molybdenum phosphide in P6_3/mmc, (10-10) surface, 8.3 Å thin film | LDA | mean distance to the closest neighbouring atom: 2.360 Å | film thickness t from the outermost nuclear positions: 7.403 Å | minimum interatomic distance: 2.293 Å
Mo2TiHfSi4 in C2/m, (100) surface, 6.3 Å thin film | r2SCAN | mean distance to the closest neighbouring atom: 2.443 Å | film thickness t from the outermost nuclear positions: 4.763 Å | minimum interatomic distance: 2.341 Å
AlCu in R-3m, (10-10) surface, 4.8 Å film | PBEsol | mean distance to the closest neighbouring atom: 2.468 Å | film thickness t from the outermost nuclear positions: 3.984 Å | minimum interatomic distance: 2.457 Å
InBP2, thin film exposing the (11-20) face, around 7 Å in thickness, indices relative to the ordered structure's axes, outermost P exchanged for As | PBEsol | mean distance to the closest neighbouring atom: 2.100 Å | distance between the outermost atomic planes: 6.816 Å | minimum distance d_min from a substitution site to any atom in the rest of the slab: 2.040 Å
Sr2PdO3 in Immm, (100) surface, 7.2 Å film | PBE | mean distance to the closest neighbouring atom: 2.137 Å | film thickness t from the outermost nuclear positions: 5.286 Å | minimum interatomic distance: 2.026 Å
In3P2As in P3m1, (11-20) surface, 6.2 Å thin film | LDA | mean distance to the closest neighbouring atom: 2.525 Å | film thickness t from the outermost nuclear positions: 4.805 Å | minimum interatomic distance: 2.491 Å
rutile TiO2 in P42/mnm, (110) surface, 13.0 Å film | r2SCAN | mean distance to the closest neighbouring atom: 1.865 Å | film thickness t from the outermost nuclear positions: 12.51 Å | minimum interatomic distance: 1.787 Å
ZrSeTe in P3m1, sheet, 2 layers | PBE+D3(BJ) | mean distance to the closest neighbouring atom: 2.752 Å | distance between the outermost atomic planes: 9.783 Å | average interlayer spacing: 6.363 Å